First-principles data

crystal & symmetry & functional & real part of the dielectric function at 633 nm & imaginary part of the dielectric constant at a wavelength of 633 nm \\
\hline
TiNb$_4$Rh$_5$ & P4/mmm & DFT (r2SCAN) & -1.1 & 35 \\
Ag3Ga2Al4 & P-1 & DFT (r2SCAN) & -26 & 21 \\
Ca$_2$Pt$_6$P & C2/m & DFT (r2SCAN) & -7.3 & 19 \\
Pd$_9$Ga$_2$Te & P4/mmm & DFT (r2SCAN) & -5.3 & 32 \\
BaFe$_2$H$_6$ & P6/mmm & DFT (r2SCAN) & 2.7 & 4.8 \\
Y$_3$Cu$_2$Ga$_7$ & Cmmm & DFT (r2SCAN) & -4.3 & 19 \\
InGaSn & I4mm & DFT (r2SCAN) & -47 & 21 \\
ReB2-type RuB$_2$ & - & DFT (r2SCAN) & 11 & 21 \\
Pd$_4$InBi & C2/m & DFT (r2SCAN) & -11 & 16 \\
Sc2Fe2In & C2/m & DFT (r2SCAN) & 1.3 & 20 \\
NbMo$_2$ & Fmmm & DFT (r2SCAN) & -3.5 & 28 \\
ordered Ta$_{0.8}$Nb$_{0.2}$W & P4/mmm & DFT (r2SCAN) & -3.6 & 16 \\